Calculations on a film of tetragonal TiAl3 (101) on rhombohedral LaCuO2 (01-12) with r2SCAN+rVV10 with HSE06 band edges (remark: this method failed a lab check: a barrier's change between two metals on one substrate) yield an n-type Schottky barrier of 1.16 eV and a p-type Schottky barrier of 2.65 eV. With r2SCAN+rVV10 with HSE06 band edges, we obtain for the Cd (10-10)/single-layer GaSe contact (remark: this method failed a lab check: a barrier's change between two contacts, against spectra) an n-type Schottky barrier of 0.745 eV and a p-type Schottky barrier of 2.242 eV. Calculations on a film of cubic PtAl (111) on zircon-type ZrSiO4 (100) with r2SCAN+rVV10 with HSE06 band edges (remark: this method failed a lab check: a barrier's change between two metals on one substrate) yield an n-type Schottky barrier of 1.92 eV and a p-type Schottky barrier of 4.57 eV. With r2SCAN with HSE06 band edges, we obtain for Sm deposited on CdS (000-1) (remark: this method failed a lab check: a barrier's change between two contacts on one III–V crystal; this method failed a lab check: a barrier's change between two nitrides or other such compounds on Si or Ge; 4f levels left out) an n-type Schottky barrier of -0.29 eV and a p-type Schottky barrier of 2.46 eV.